DFT results

C14H4N4F6 [P-1]
functional: r2SCAN+rVV10
energy separation between the two highest valence bands: 0.41 eV

C13H8BrNO3S [P-1]
functional: r2SCAN+rVV10
energy separation between the two highest valence bands: 0.00 eV